Calculated properties

Q: What does r²SCAN+rVV10 give for the band of the symmetric C-H stretch of CH3 bonded to Al (2 modes per cell) at the reacting site after the step Hf-O-H* + AlMe3 → Hf-O-AlMe2* + CH4 (earlier: HfCl4 binds at O-H and loses Cl as HCl, then H2O replaces the grafted group's Cl with OH, releasing HCl (three times)) on α-cristobalite SiO2(101) with a single-silanol density of 4.9 nm⁻² (in-plane cell area of 1.6 nm²) (remark: such values missed their lab check in r2SCAN+rVV10; the product may have lower forms)?
A: The position of the band's lowest-lying mode in the harmonic approximation is 2980 cm-1, the ν̃_harm of the band's highest-wavenumber component is 2995 cm-1, the harmonic frequency (E ⊥ surface) is 2993 cm-1 and the ν̃_harm for in-plane polarised light is 2982 cm-1.